Relaxed structures from a DFT study of MoO2Cl2 adsorbed on Si-terminated Mo3Si(110) precovered with 5.9 I per nm²

They can include metastable forms and reference structures, such as a clean host or a free molecule. Learned potentials proposed many of the starting structures, and made any amorphous part.

A slab (Cl2I8Mo49O2Si24), relaxed in rev-vdW-DF2 with the first 32 atoms held:
85
Lattice="11.9807 0 0 -3.9936 11.2955 0 0 0 27.5" pbc="T T F"
Si 5.99 0 6
Si 9.984 1.412 6
Si 1.997 2.824 6
Si 5.99 4.236 6
Si -1.997 5.648 6
Si 1.997 7.06 6
Si 5.99 8.472 6
Si -1.997 9.884 6
Mo 0.499 0.706 6.865
Mo 3.494 0.706 6.865
Mo -0.499 3.53 6.865
Mo 8.486 3.53 6.865
Mo 4.493 6.354 6.865
Mo 7.488 6.354 6.865
Mo 0.499 9.178 6.865
Mo 3.494 9.178 6.865
Mo 7.987 0.706 7.729
Mo 5.99 2.118 7.729
Mo 3.994 3.53 7.729
Mo 1.997 4.942 7.729
Mo 0 6.354 7.729
Mo -1.997 7.766 7.729
Mo 7.987 9.178 7.729
Mo 5.99 10.589 7.729
Mo 1.498 2.118 8.594
Mo 10.483 2.118 8.594
Mo 6.489 4.942 8.594
Mo 9.485 4.942 8.594
Mo 2.496 7.766 8.594
Mo 5.491 7.766 8.594
Mo -1.498 10.589 8.594
Mo 1.498 10.589 8.594
Si 11.975 0 9.44
Si 3.992 1.417 9.439
Si 7.981 2.823 9.439
Si -0.003 4.241 9.439
Si 3.988 5.647 9.439
Si 7.986 7.065 9.439
Si -0.007 8.471 9.439
Si 3.992 9.89 9.439
Mo 9.419 0.627 10.326
Mo 6.543 0.794 10.324
Mo 5.426 3.45 10.323
Mo 2.548 3.617 10.324
Mo 1.432 6.275 10.321
Mo -1.446 6.442 10.327
Mo -2.562 9.099 10.324
Mo 6.542 9.266 10.324
Mo 1.996 0.704 11.123
Mo 0.002 2.119 11.123
Mo 9.982 3.526 11.123
Mo 7.988 4.942 11.124
Mo 5.991 6.353 11.123
Mo 3.996 7.767 11.123
Mo 1.997 9.175 11.123
Mo 0.001 10.59 11.124
Mo 4.386 1.945 12.125
Mo 7.613 2.275 12.128
Mo 0.397 4.773 12.122
Mo 3.62 5.096 12.123
Mo 8.378 7.597 12.127
Mo -0.372 7.927 12.129
Mo 4.386 10.418 12.129
Mo 7.614 10.747 12.128
Si 5.997 0.058 12.697
Si 9.931 1.388 12.699
Si 2.003 2.883 12.699
Si 5.938 4.211 12.696
Si -1.995 5.705 12.698
Si 1.942 7.032 12.691
Si 5.998 8.53 12.697
Si -2.05 9.857 12.698
I 11.228 0.462 14.836
I 3.321 1.973 14.83
I 7.221 3.271 14.843
I -0.699 4.802 14.823
I 3.257 6.11 14.828
I 7.316 7.625 14.842
I -0.753 8.911 14.843
I 3.319 10.447 14.842
O 1.265 3.577 17.327
Cl 4.3 4.401 18.15
Cl 1.308 6.703 18.19
Mo 2.063 4.585 18.43
O 1.663 4.041 19.977

A slab (Cl2I8Mo49O2Si24), relaxed in rev-vdW-DF2 with the first 32 atoms held:
85
Lattice="11.9807 0 0 -3.9936 11.2955 0 0 0 27.5" pbc="T T F"
Si 5.99 0 6
Si 9.984 1.412 6
Si 1.997 2.824 6
Si 5.99 4.236 6
Si -1.997 5.648 6
Si 1.997 7.06 6
Si 5.99 8.472 6
Si -1.997 9.884 6
Mo 0.499 0.706 6.865
Mo 3.494 0.706 6.865
Mo -0.499 3.53 6.865
Mo 8.486 3.53 6.865
Mo 4.493 6.354 6.865
Mo 7.488 6.354 6.865
Mo 0.499 9.178 6.865
Mo 3.494 9.178 6.865
Mo 7.987 0.706 7.729
Mo 5.99 2.118 7.729
Mo 3.994 3.53 7.729
Mo 1.997 4.942 7.729
Mo 0 6.354 7.729
Mo -1.997 7.766 7.729
Mo 7.987 9.178 7.729
Mo 5.99 10.589 7.729
Mo 1.498 2.118 8.594
Mo 10.483 2.118 8.594
Mo 6.489 4.942 8.594
Mo 9.485 4.942 8.594
Mo 2.496 7.766 8.594
Mo 5.491 7.766 8.594
Mo -1.498 10.589 8.594
Mo 1.498 10.589 8.594
Si 0.007 0.011 9.438
Si 3.997 1.409 9.429
Si 7.979 2.824 9.427
Si 0.016 4.259 9.414
Si 8.009 7.084 9.435
Si 0.006 8.465 9.43
Si 3.993 9.894 9.417
Si 3.985 5.641 9.479
Mo 9.414 0.639 10.318
Mo 6.567 0.788 10.327
Mo -1.457 6.458 10.319
Mo 6.547 9.258 10.292
Mo 5.436 3.463 10.366
Mo 2.548 3.583 10.361
Mo 1.473 6.272 10.406
Mo -2.548 9.123 10.359
Mo 0.023 2.127 11.104
Mo 9.995 3.533 11.091
Mo 8.015 4.954 11.1
Mo 6.017 6.369 11.094
Mo 4.007 7.796 11.114
Mo 1.994 9.201 11.097
Mo -0.032 10.573 11.124
Mo 1.991 0.698 11.165
Mo 4.331 1.915 12.053
Mo 0.351 4.7 12.058
Mo -0.415 7.981 12.099
Mo 4.335 10.452 12.113
Mo 7.584 10.711 12.073
Mo 7.66 2.32 12.163
Mo 3.655 5.085 12.193
Mo 8.393 7.603 12.17
Si 6.047 8.588 12.638
Si 6.03 0.014 12.671
Si 9.952 1.419 12.655
Si 6.138 4.24 12.698
Si -1.995 5.717 12.681
Si 2.014 7.165 12.745
Si 2.017 2.846 12.858
Si -2.102 9.813 12.897
O 5.023 4.702 13.849
O 2.895 6.204 13.829
Mo 4.912 6.817 13.877
Cl 7.47 7.063 14.526
I 11.137 0.506 14.71
I 4.745 0.93 14.692
I -0.758 4.705 14.706
I 0.555 8.16 14.743
I 4.186 9.487 14.812
I 7.795 2.909 14.899
I 2.111 2.961 15.465
I -2.179 9.944 15.576
Cl 4.771 6.45 16.208

A slab (Cl2I8Mo49O2Si24), relaxed in rev-vdW-DF2 with the first 32 atoms held:
85
Lattice="11.9807 0 0 -3.9936 11.2955 0 0 0 27.5" pbc="T T F"
Si 5.99 0 6
Si 9.984 1.412 6
Si 1.997 2.824 6
Si 5.99 4.236 6
Si -1.997 5.648 6
Si 1.997 7.06 6
Si 5.99 8.472 6
Si -1.997 9.884 6
Mo 0.499 0.706 6.865
Mo 3.494 0.706 6.865
Mo -0.499 3.53 6.865
Mo 8.486 3.53 6.865
Mo 4.493 6.354 6.865
Mo 7.488 6.354 6.865
Mo 0.499 9.178 6.865
Mo 3.494 9.178 6.865
Mo 7.987 0.706 7.729
Mo 5.99 2.118 7.729
Mo 3.994 3.53 7.729
Mo 1.997 4.942 7.729
Mo 0 6.354 7.729
Mo -1.997 7.766 7.729
Mo 7.987 9.178 7.729
Mo 5.99 10.589 7.729
Mo 1.498 2.118 8.594
Mo 10.483 2.118 8.594
Mo 6.489 4.942 8.594
Mo 9.485 4.942 8.594
Mo 2.496 7.766 8.594
Mo 5.491 7.766 8.594
Mo -1.498 10.589 8.594
Mo 1.498 10.589 8.594
Si 7.972 2.822 9.421
Si 0.01 4.236 9.425
Si -0.001 8.474 9.429
Si 3.999 9.877 9.435
Si 7.991 11.28 9.42
Si 3.996 1.407 9.453
Si 4.002 5.659 9.455
Si 8 7.074 9.466
Mo 9.42 0.632 10.294
Mo 6.524 0.821 10.329
Mo 2.582 3.583 10.299
Mo 1.459 6.25 10.315
Mo -1.452 6.44 10.308
Mo 6.571 9.227 10.345
Mo 5.415 3.463 10.352
Mo -2.545 9.104 10.387
Mo -0.003 2.106 11.081
Mo 9.988 3.513 11.098
Mo 7.998 4.943 11.096
Mo 6.009 6.32 11.12
Mo 2 9.2 11.074
Mo 2.008 0.697 11.162
Mo 3.996 7.76 11.185
Mo -0.017 10.592 11.162
Mo 0.364 4.751 12.067
Mo -0.421 7.943 12.062
Mo 4.334 10.486 12.074
Mo 7.658 10.797 12.104
Mo 7.681 2.321 12.155
Mo 3.54 5.116 12.238
Mo 4.367 1.998 12.278
Mo 8.427 7.621 12.274
Si 1.956 7.082 12.625
Si 5.946 0.058 12.677
Si 9.974 1.374 12.668
Si 1.991 2.838 12.675
Si 6.043 4.163 12.746
Si -1.937 5.615 12.662
Si 5.931 8.74 12.663
Si -2.01 9.856 12.899
O 6.83 7.828 13.745
Mo 5.26 6.41 13.922
O 6.307 4.953 14.281
I 0.474 3.635 14.749
Cl 3.385 5.187 14.678
I 0.698 7.704 14.738
I 3.211 10.459 14.718
I 11.075 0.031 14.79
I 8.246 2.666 14.882
I 9.225 6.408 14.947
I 4.45 2.055 15.005
I -1.614 10.3 15.458
Cl 4.807 7.778 15.773

A slab (Cl2I8Mo49O2Si24), relaxed in rev-vdW-DF2 with the first 32 atoms held:
85
Lattice="11.9807 0 0 -3.9936 11.2955 0 0 0 27.5" pbc="T T F"
Si 5.99 0 6
Si 9.984 1.412 6
Si 1.997 2.824 6
Si 5.99 4.236 6
Si -1.997 5.648 6
Si 1.997 7.06 6
Si 5.99 8.472 6
Si -1.997 9.884 6
Mo 0.499 0.706 6.865
Mo 3.494 0.706 6.865
Mo -0.499 3.53 6.865
Mo 8.486 3.53 6.865
Mo 4.493 6.354 6.865
Mo 7.488 6.354 6.865
Mo 0.499 9.178 6.865
Mo 3.494 9.178 6.865
Mo 7.987 0.706 7.729
Mo 5.99 2.118 7.729
Mo 3.994 3.53 7.729
Mo 1.997 4.942 7.729
Mo 0 6.354 7.729
Mo -1.997 7.766 7.729
Mo 7.987 9.178 7.729
Mo 5.99 10.589 7.729
Mo 1.498 2.118 8.594
Mo 10.483 2.118 8.594
Mo 6.489 4.942 8.594
Mo 9.485 4.942 8.594
Mo 2.496 7.766 8.594
Mo 5.491 7.766 8.594
Mo -1.498 10.589 8.594
Mo 1.498 10.589 8.594
Si 3.979 1.429 9.428
Si 7.994 2.823 9.427
Si 3.991 5.653 9.438
Si 7.985 7.063 9.414
Si 0.004 8.465 9.416
Si 11.965 0.002 9.452
Si 0.01 4.225 9.463
Si 4.013 9.891 9.452
Mo 6.562 0.783 10.291
Mo 5.409 3.441 10.319
Mo 1.453 6.261 10.348
Mo -1.416 6.405 10.301
Mo -2.575 9.111 10.299
Mo 6.53 9.267 10.345
Mo 9.445 0.633 10.366
Mo 2.541 3.637 10.35
Mo 1.981 0.7 11.122
Mo 7.999 4.93 11.068
Mo 5.995 6.35 11.109
Mo 2.008 9.199 11.09
Mo -0.001 10.606 11.069
Mo -0.016 2.106 11.193
Mo 9.99 3.518 11.164
Mo 3.992 7.77 11.153
Mo 8.383 7.584 12.02
Mo -0.401 7.94 12.008
Mo 4.374 1.912 12.103
Mo 7.603 2.236 12.079
Mo 3.666 5.147 12.206
Mo 4.366 10.457 12.205
Mo 7.586 10.713 12.236
Mo 0.401 4.824 12.286
Si 6.004 0.055 12.631
Si 6.006 4.217 12.62
Si 1.978 2.869 12.695
Si -1.976 5.661 12.684
Si 1.908 7.122 12.737
Si -2.009 9.871 12.664
Si 6.054 8.445 12.755
Si 9.95 1.399 12.878
O 2.201 7.595 14.346
O 5.759 7.877 14.338
Cl 3.945 5.265 14.679
I 8.687 6.568 14.731
I -0.493 9.112 14.683
I 3.168 1.864 14.779
I 6.97 3.111 14.759
Mo 3.984 7.678 14.816
I 0.434 5.004 15.012
I 7.854 10.398 14.961
I 3.869 10.415 15.05
I 10.273 2.149 15.398
Cl 4.021 7.467 17.099

A slab (Cl2I8Mo49O2Si24), relaxed in rev-vdW-DF2 with the first 32 atoms held:
85
Lattice="11.9807 0 0 -3.9936 11.2955 0 0 0 27.5" pbc="T T F"
Si 5.99 0 6
Si 9.984 1.412 6
Si 1.997 2.824 6
Si 5.99 4.236 6
Si -1.997 5.648 6
Si 1.997 7.06 6
Si 5.99 8.472 6
Si -1.997 9.884 6
Mo 0.499 0.706 6.865
Mo 3.494 0.706 6.865
Mo -0.499 3.53 6.865
Mo 8.486 3.53 6.865
Mo 4.493 6.354 6.865
Mo 7.488 6.354 6.865
Mo 0.499 9.178 6.865
Mo 3.494 9.178 6.865
Mo 7.987 0.706 7.729
Mo 5.99 2.118 7.729
Mo 3.994 3.53 7.729
Mo 1.997 4.942 7.729
Mo 0 6.354 7.729
Mo -1.997 7.766 7.729
Mo 7.987 9.178 7.729
Mo 5.99 10.589 7.729
Mo 1.498 2.118 8.594
Mo 10.483 2.118 8.594
Mo 6.489 4.942 8.594
Mo 9.485 4.942 8.594
Mo 2.496 7.766 8.594
Mo 5.491 7.766 8.594
Mo -1.498 10.589 8.594
Mo 1.498 10.589 8.594
Si 11.974 -0.001 9.439
Si 3.992 1.418 9.439
Si 7.981 2.824 9.44
Si -0.001 4.241 9.439
Si 3.987 5.647 9.439
Si 7.985 7.065 9.439
Si -0.006 8.471 9.439
Si 3.992 9.89 9.439
Mo 9.419 0.628 10.324
Mo 6.541 0.795 10.324
Mo 5.425 3.451 10.325
Mo 2.549 3.618 10.324
Mo 1.433 6.275 10.323
Mo -1.445 6.441 10.324
Mo -2.562 9.099 10.323
Mo 6.542 9.266 10.327
Mo 1.997 0.704 11.123
Mo 0.002 2.119 11.123
Mo 9.983 3.528 11.123
Mo 7.989 4.943 11.123
Mo 5.989 6.35 11.123
Mo 3.994 7.766 11.124
Mo 1.996 9.176 11.123
Mo 0.002 10.591 11.123
Mo 4.386 1.947 12.128
Mo 7.613 2.276 12.127
Mo 0.393 4.769 12.125
Mo 3.619 5.1 12.129
Mo 8.382 7.595 12.123
Mo -0.373 7.922 12.124
Mo 4.383 10.421 12.126
Mo 7.615 10.751 12.127
Si 5.997 0.059 12.697
Si 9.931 1.388 12.698
Si 2.004 2.882 12.696
Si 5.937 4.211 12.698
Si -1.992 5.705 12.698
Si 1.943 7.034 12.697
Si 5.99 8.529 12.698
Si -2.05 9.859 12.694
I 11.222 0.443 14.838
I 3.32 1.976 14.84
I 7.238 3.291 14.835
I -0.671 4.791 14.828
I 3.229 6.093 14.844
I 7.282 7.632 14.822
I -0.761 8.922 14.833
I 3.319 10.449 14.841
O 9.043 5.999 17.335
O -2.789 8.648 17.99
Cl 0.013 7.008 18.241
Mo -2.24 7.104 18.414
Cl 9.082 6.618 20.52
